Calculated properties

Calculations on adsorbed MoOF4 on Mo(110) with preadsorbed Zn at 14.3 atoms/nm² (supercell area of 1.12 nm²) with RPBE//rev-vdW-DF2 (remark: the same calculation in rev-vdW-DF2 missed its lab check on clean surfaces) yield an adsorption energy (negative if bound) of -0.30 eV.
With HSE, we obtain for In_Si associated with H near the interface between SiO2 and Si(001), model 3 (3.4 Å from interface 1 on the Si side) (remark: one site in one model; not checked against measurements) a binding energy (positive if bound) relative to interstitial H 8.3 Å into the Si (Fermi level at the VBM of Si) of 1.13 eV, a binding energy (positive if bound) relative to interstitial H 8.3 Å into the Si (Fermi level at mid-gap of Si) of 1.23 eV and a binding energy (positive if bound) relative to interstitial H 8.3 Å into the Si (Fermi level at the CBM of Si) of 0.49 eV.
With DFT-LDA, we obtain for polar orthorhombic Hf0.5Zr0.5O2 (space group Pca2₁) (εxx = εyy = 0% referred to the polar phase's (011) plane, this phase's own lowest-energy orientation, one SQS realization, Hf16Zr16O64) (remark: not checked against measurements) a shortest edge of the pseudocubic cell of 4.997 Å, a middle edge of the pseudocubic cell of 5.014 Å and a longest edge of the pseudocubic cell of 5.198 Å.
Calculations on gaseous Mo(CO)5(py) (name: pentacarbonyl(pyridine)molybdenum) with G0W0@ωB97X-D3(BJ)//ωB97X-D3(BJ) (remark: not checked against measurements) yield a binding energy of occupied level 7 (counted from the highest, with levels of like energy grouped) of 13.8 eV, a binding energy of occupied level 8 (counted from the highest, with levels of like energy grouped) of 13.9 eV, a binding energy of occupied level 9 (counted from the highest, with levels of like energy grouped) of 14.4 eV, a binding energy of occupied level 10 (counted from the highest, with levels of like energy grouped) of 14.7 eV, a binding energy of occupied level 11 (counted from the highest, with levels of like energy grouped) of 14.9 eV and a binding energy of occupied level 12 (counted from the highest, with levels of like energy grouped) of 15.0 eV.
With RPBE//rev-vdW-DF2, we obtain for the reaction Cu(hfac)2(g) + CH3CH(CH3)OH(g) → Cu(s) + 2 Hhfac(g) + CH3C(CH3)O(g) (Hhfac: hexafluoroacetylacetone (enol), hfac: hexafluoroacetylacetonate) (remark: this method missed its lab check, putting depositions too far uphill) an electronic reaction energy of -0.40 eV, a reaction free energy with each gas at 1 bar (200 °C) of -1.47 eV, a reaction free energy with each gas at 1 bar (300 °C) of -1.67 eV and a reaction free energy with each gas at 1 bar (400 °C) of -1.87 eV.
Calculations on a near-interface Ge vacancy in Al2O3/Ge(001) (upper Ge(001)/Al2O3 interface 1, 3.3 Å into the Ge, site with 4 Ge bonding partners, EF at the VBM of Ge, against Ge) with HISS (remark: one site in one model; not converged with the cell's size; not checked against measurements) yield a formation energy (charge -2) of 3.69 eV, a formation energy (charge -3) of 4.58 eV and a formation energy (charge -4) of 5.82 eV.
Calculations on the reaction Sb2(g) → Sb2* (adsorption of a growth species) on (111)A-oriented GaAs with a clean 2×2 surface (1.66 nm² supercell) with r²SCAN+rVV10 (remark: not checked against measurements) yield an adsorption energy (negative if bound) of -1.65 eV.
Calculations on the reaction Rh(CH2CHCHCH2)(Cp)* → Rh(Cp)* + CH2CHCHCH2* on Rh(211) precovered with 7.9 NH per nm² (supercell area of 1.78 nm²) with harmonic transition-state theory on RPBE//rev-vdW-DF2 (remark: may be too fast, as any rise to the separated fragments isn't counted; the reactant is unbound in this method, so this means little) yield a log10 of the forward rate constant in s⁻¹ (200 °C) of -9.1, a log10 of the forward rate constant in s⁻¹ (300 °C) of -5.4 and a log10 of the forward rate constant in s⁻¹ (400 °C) of -2.9.